First-principles data

Crystal & Symmetry & Theory & Unscreened plasma energy of free electrons [eV] & Least unscreened plasma energy over polarisations [eV] & Lowest plasmon [eV] & Plasmonic quality −ε1/ε2 at 633 nm & Sunlight absorbed by an opaque piece [%] & Daylight through a 10 nm film [%] \\
\hline
MnPt4Al3 & R-3m & DFT-r2SCAN & 6.08 & 5.03 & 19.68 & 0.89 & 32 & 43 \\